Calculated properties

Compound & Space group & Functional & Atomic volume [A^3/atom] \\
\hline
Al2S3 & R-3c & DFT (LDA) & 16.7 \\
ScYN2 & P4/nmm & DFT-PBE & 13.2 \\